compound, space group, system, theory, remark, log10 of the equilibrium concentration of dissolved I in atoms per host atom at 100 °C, log10 of the equilibrium concentration of dissolved I in atoms per host atom at 400 °C, log10 of the equilibrium concentration of dissolved I in atoms per host atom at 800 °C
hexagonal TaN, P-6m2, "iodine interstitial, I takes a site of N and pushes that atom out, under 1 bar of I2, if no compound forms", PBEsol on rescaled r2SCAN geometries, "not checked against measurements; the small cell strains the interstitial, raising its energy", -213.1, -120.5, -77.5